Calculated properties

| Compound | Space group | System | Functional | Work function φ [eV] |
|---|---|---|---|---|
| PbGe3 | P-4m2, #115 | (1 1 0) slab | r2SCAN+rVV10 | 4.48 |
| K3Hg8In3 | Immm, #71 | (0 0 1) slab | r2SCAN+rVV10 | 2.96 |
| BaTl8 | I4/mmm, #139 | (3 0 1) slab | r2SCAN+rVV10 | 3.46 |
| SrGa5 | P6/mmm, #191 | (21-31) slab | r2SCAN+rVV10 | 3.78 |
| ThFe2Si2 | I4/mmm, #139 | (0 0 1) slab | DFT-r2SCAN | 2.74 |
| Ti3CSb | Cmcm, #63 | (0 1 0) slab | DFT-r2SCAN | 4.45 |
| Sc6TeSe5 | C2/m, #12 | (1 3 1) slab | DFT-r2SCAN | 2.87 |
| Pd7In5 | C2/m, #12 | (1 1 0) slab | DFT-r2SCAN | 4.44 |